Q: What does optB88-vdW//rev-vdW-DF2 give for CH₃CCHC(CH₂)O on the Ni/Si-terminated NiSi(010) surface (b < a < c setting) (remark: the same calculation in rev-vdW-DF2 missed its lab check)?
A: The energy of formation from CH₄(g), H₂O(g) and H₂(g) is 3.44 eV.

Task: estimate the RPBE on r²SCAN geometries result for Zr-site Hf in amorphous Zr₄₁Si₁₁N₄₈ (sample mean, one value per site) (remark: not checked against measurements; a learned potential made the glass).
Answer: substitution energy with bulk Hf and bulk Zr as reference states -0.05 eV

Q: What does r2SCAN meta-GGA give for Tb:HfO₂ in the antipolar Pbca phase, 6.25 cation% Tb, with compensating V_O on 1.56% of O sites (unstressed, disorder represented by a single Hf₃₀Tb₂O₆₃ quasirandom cell) (remark: not checked against measurements)?
A: The energy relative to the polar o-phase (Pca2_1) is -12.7 meV per formula unit.

Task: estimate the PBEsol (partly with r²SCAN force constants) + T-matrix result for Zr on Al's site in alpha-Al2O3 (space group R-3c) (neutral, 1 unpaired electron) (remark: not checked against measurements; leaves out scattering by the defect's spin or reorientation; sensitive to a small gap between the defect's levels).
Answer: lowest resonant phonon-scattering frequency, sharp or broad, from the scattering phase shifts 4.0 THz